the gas-phase dissociation HfF4(AsH3)⁻ → HfF3(AsH3) + F⁻ was studied in ωB97M-V//ωB97X-D3(BJ) (remark: not checked against measurements), where its dissociation energy at 0 K equals 3.90 eV.
the bond scission of adsorbed CH$_{3}$C(O)NCH that gives CH$_{3}$C(O)NC* and H* on iridium (111) was studied in rev-vdW-DF2 (remark: this method missed its lab check; no saddle, as the path falls straight to the products), where its energy of the proposed path's top above the adsorbed reactant equals 0.56 eV.
an R-type WSe$_{2}$ homobilayer with AbA BcB stacking (under 8 GPa of vertical compressive stress, atomic planes lettered upward, capitals mark anions) was studied in rev-vdW-DF2 (remark: not checked against measurements; sensitive to the choice of valence shells), where its interlayer spacing between the facing atomic planes equals 2.672 Å.
Within r²SCAN+rVV10//rev-vdW-DF2, C6* (chain) → CCCCC* + C* on Si-terminated TaSi$_{2}$(10$\bar{1}$2) (chain-C6: a chain of bare carbon atoms) (remark: not checked against measurements; the surface itself rearranges) is found to have a reaction energy (each species adsorbed separately) of 0.93 eV.
Within LAK on r²SCAN geometries, an O atom (bonded to 1 Ga and 2 Zn; to 1 In, 1 Ga and 1 Zn without the defect; 1.48 Å from the defect) at interstitial H (charge -1; as a hydroxyl; nearest metals Zn at 2.4 Å, Zn at 2.6 Å, Ga at 2.7 Å, In at 2.8 Å and In at 2.8 Å) in amorphous oxide with a metal composition of In:Ga:Zn = 4:2:3 (remark: such values missed their lab check; a learned potential made the glass; metals trap two of the electrons, and in HSE06 such forms are almost never as stable as charge +1) is found to have a quadrupole coupling C_Q of ¹⁷O of 3.65 MHz.
Mo(C6H6)2 adsorbed on Cu2O(100) with 5.6 bridging OH per nm² (a model of copper's native oxide) (1.43 nm² cell) was studied in HSE06-D3(BJ)//r²SCAN+rVV10 (remark: not checked against measurements; a structure isn't fully relaxed), where its molecular adsorption energy (negative if bound) equals -1.05 eV.
Within HSE06 on r²SCAN geometries, an O atom (bonded to 2 In and 1 Ga; 3.86 Å from the defect) at interstitial H (charge +1; as a hydroxyl; nearest metals Ga at 2.4 Å, In at 2.6 Å, In at 2.9 Å, Zn at 3.0 Å and Ga at 3.1 Å) in amorphous oxide with a metal composition of In:Ga:Zn = 2:3:1 (remark: such values missed their lab check; a learned potential made the glass; includes a lasting rearrangement of the glass) is found to have a quadrupole coupling C_Q of ¹⁷O of 5.08 MHz.
Within transition-state theory on r²SCAN+rVV10 (no better than guessing on published processes), the initial uptake of HfCl4 after the inhibitor acetic acid (100 Pa; a layer with a one-molecule gap in each cell wherever it stays) on uncovered Cu(111) compared with OH/NH-terminated β-Si$_{3}$N$_{4}$(0001) (6.0 and 6.0 per nm² respectively) (partial pressure of the precursor: 10 Pa) (remark: this method missed its lab check on sticking probabilities; first steps on ideal surfaces, not a film's selectivity; the limits are for a further step that takes 1 s or no time; the slab has a lower form; this approach missed its lab check on selectivity; uptake on Cu(111) is rough; uptake on hydroxylated Si3N4 may be too low) is found to have a lower limit of log10 of the uptake rate on Cu(111) over that on hydroxylated Si3N4 (150 °C) of 0.0, a lower limit of log10 of the uptake rate on Cu(111) over that on hydroxylated Si3N4 (250 °C) of 0.0, a upper limit of log10 of the uptake rate on Cu(111) over that on hydroxylated Si3N4 (150 °C) of 6.8 and a upper limit of log10 of the uptake rate on Cu(111) over that on hydroxylated Si3N4 (250 °C) of 6.5.
Within r²SCAN ΔSCF on r²SCAN+rVV10 geometries, an O atom (bonded to C; one of 3 alike) of intact adsorbed Co(CO)3(NO) on bare CoSi2(111), ending in a Si-Co-Si trilayer (coverage 0.91 per nm²) (remark: not checked against measurements; at best metastable, as a reacted form is lower) is found to have a core-level O 1s binding-energy shift (relative to O bonded to C in gaseous Co(CO)3(NO), after adding the adsorbate-free surface's work function) of -1.95 eV, an initial-state part of the O 1s shift (relative to O bonded to C in gaseous Co(CO)3(NO), after adding the adsorbate-free surface's work function) of 0.30 eV and a final-state (screening) part of the O 1s shift (relative to O bonded to C in gaseous Co(CO)3(NO), after adding the adsorbate-free surface's work function) of -2.25 eV.
Within r²SCAN+rVV10, the etch step CH3F(g) → CH3 (on 1 Si) + F (on 1 Si) (CH3F breaking its C-F bond) on bare 4H-SiC(11-20) (1.07 nm² cell) is found to have a Bader charge of the reacting Si atom at the transition state of 3.03 e, a Bader charge of the reacting C atom at the transition state of 0.08 e and a Bader charge of the reacting F atom at the transition state of -0.79 e.
Interstitial Li in cubic BAs (F-43m) (in the lowest form on its migration path) was studied in DFT-PBEsol (remark: not checked against measurements), where its isotropic principal value of the elastic dipole (positive if it expands the crystal) (charge +1, Fermi level at the valence band top) equals 6.5 eV.
The etch step (*Ge)2SiCl2 + HCl(g) → (*Ge)SiCl3 + *GeH (HCl breaking the Si-Ge back bond; once the site has reacted with 1 Cl2) on Si0.5Ge0.5(100)-(2×1), with one Cl on each dimer atom (at the Si that starts bonded to Cl at 2.03, Cl at 2.09, Ge at 2.37 and Ge at 2.43 Å, whose 2.37 Å bond breaks, 1.22 nm² cell) was studied in r²SCAN+rVV10 (remark: not checked against measurements; includes the strain of a crowded layer; one random arrangement of the alloy; other bonds change too), where its reaction energy (from the separated reactants to the product) equals 0.00 eV.
Within DFT-r2SCAN, an O atom (bonded to 1 In and 2 Ga; 3.91 Å from the defect) at interstitial H (charge -1; as a hydroxyl; nearest metals Ga at 2.4 Å, In at 2.6 Å, Ga at 2.9 Å, Ga at 3.0 Å and Ga at 3.1 Å) in amorphous indium-gallium oxide (1:1 In:Ga) (remark: not checked against measurements; a learned potential made the glass; metals trap two of the electrons, and in HSE06 such forms are almost never as stable as charge +1; includes a lasting rearrangement of the glass; without the cell's charged background, about 0.2 eV higher per unit of positive charge; with the core hole its sign may differ) is found to have an initial-state O 1s binding-energy shift (relative to its element's mean in the defect-free film) of -0.04 eV and an initial-state O 1s binding-energy shift (relative to the same atom without the defect) of -0.18 eV.
the reaction AlHF2* → AlF2* + H* on Mo(110) was studied in rev-vdW-DF2 (remark: this method missed its lab check; a bond is so stretched that an adsorbate may be little more than its pieces), where its activation barrier from the adsorbed reactant equals 0.02 eV.
the loss of SiCl from cyclo[C(CH$_{2}$CH$_{3}$)(SiCl)CHCHCHCH](a) to give EtCp(a) + SiCl(a) on NiSi (Ni/Si-terminated (111) surface) was studied in harmonic transition-state theory on r²SCAN+rVV10//rev-vdW-DF2 (remark: the same calculation in rev-vdW-DF2 missed its lab check on barriers; the surface itself rearranges), where its log10 of the forward rate constant in s⁻¹ (200 °C) equals 6.2, its log10 of the forward rate constant in s⁻¹ (300 °C) equals 7.5 and its log10 of the forward rate constant in s⁻¹ (400 °C) equals 8.4.
Within r²SCAN-D4//ωB97X-D3(BJ), the gas-phase dissociative electron attachment e⁻ + SiMe2(vinyl) → SiMe(vinyl)⁻ + CH3 (remark: not checked against measurements) is found to have a thermochemical threshold energy at 0 K of 1.76 eV.
Within r²SCAN + T-matrix and Boltzmann transport, P on Ga's site in wurtzite GaN (P63mc) (charge +2, no free-carrier scattering, 1e20 defects/cm³, averaged over directions) (remark: this method missed its lab check on dopants that give free carriers) is found to have a lattice thermal conductivity at 300 K (with only the defect's mass change) of 180 W/(m K).
Within ωB97M(2)//PBE0-D3(BJ), the gas-phase reaction Si(iBu)4 → SiH(iBu)3 + Me2C=CH2 (remark: not checked against measurements) is found to have a reaction enthalpy at 298 K of 108.7 kJ/mol.
Within r²SCAN+rVV10, iPrOH adsorbed on Si(111), with one H on each top Si atom (not dissociated, surface concentration 0.87E14 cm-2) is found to have a net Bader charge on the adsorbate of -0.01 e and a vacuum level shift on adsorption of 0.14 eV.
atomic H adsorbed on hydroxylated tetragonal SrTiO3(001), SrO-ended, with 3.3 OH that bridge two Sr and 3.3 lattice OH per nm² (adsorbate loading of 0.83 per nm²) was studied in rev-vdW-DF2//r²SCAN+rVV10 (remark: not checked against measurements; a self-trapped state could be lower; the gap nearly closes, so it's sensitive to the cell and method; the real surface's reconstruction is left out; the surface is metastable, as it has a lower form), where its adsorption energy (negative if bound) equals -2.70 eV and its adsorption energy (against half a free H2 molecule) equals -0.27 eV.
The reaction Zr* + 4 F* + Si(CH3)3(OCH3)(g) → Zr vacancy + ZrF3(OCH3)(g) + SiF(CH3)3(g) at a top Zr atom (originally bonded to already come out onto the surface, 6.4 Å from its site, and has 6 F) on fluorinated ($\bar{1}$11) surface of monoclinic ZrO$_{2}$ with 18.0 F atoms per nm² (1.33 nm² cell of a rebuilt version of the surface) was studied in RPBE//r²SCAN+rVV10 (remark: r2SCAN+rVV10 missed its lab check on which materials etch; the surface has many rebuilt forms, and lower ones may exist; the surface is metastable, as it has a lower form), where its overall reaction energy per atom removed equals 0.70 eV.
Within PBEsol + Landauer transport, Mn at the Σ13 (510)[001] symmetric tilt grain boundary in fcc Cu (substituting for Cu, 1.02 solute atoms per nm²) (remark: the same calculation in r2SCAN missed its lab check on pure metals' clean boundaries; the functionals differ widely on the added resistance; what a magnetic solute adds depends strongly on the functional; may not be converged) is found to have a specific resistance added to the clean boundary's of 0.030 fΩ m², a specific resistance of 0.142 fΩ m², a mean electron reflection probability of 13.8 % and a Landauer conductance per area of 0.9761 ×10¹⁵ S/m².
The reaction O-H* + Ru(tmm)(CO)3 → O-Ru(CO)3(tmm·H)* (Ru(tmm)(CO)3 = tricarbonyl(trimethylenemethane)ruthenium) at a full inhibitor layer of butylphosphonic acid (bound by BuPO3H2 + OH* → PC4H10O3* + H2O; 0.7 per nm²) on SiOCH model surface of methylated a-SiO$_{2}$ (2.8 Si-CH$_{3}$/nm², 1.4 OH/nm²) (surface cell area 1.45 nm², p = 10 Pa) was studied in transition-state theory on optB88-vdW//r²SCAN+rVV10 (remark: not checked against measurements; one patch of a glass that a learned potential made; the product can fall back, so it assumes a further step that takes 1 s; the slab may have a lower form; with estimated vibrations), where its log10 of the net rate per site in s⁻¹, ignoring competing reactions (150 °C) equals -10.6, its log10 of the net rate per site in s⁻¹, ignoring competing reactions (250 °C) equals -11.2 and its log10 of the net rate per site in s⁻¹, ignoring competing reactions (350 °C) equals -11.6.
Within HSE06 on r²SCAN geometries, an O atom (bonded to 1 In, 1 Ga and 1 Zn; 3.35 Å from the defect) at interstitial H (charge +1; as a hydroxyl; nearest metals Ga at 2.4 Å, In at 2.6 Å, In at 2.7 Å, In at 2.8 Å and In at 3.1 Å) in amorphous oxide with a metal composition of In:Ga:Zn = 2:1:3 (remark: such values missed their lab check; a learned potential made the glass) is found to have a quadrupole coupling C_Q of ¹⁷O of 5.31 MHz.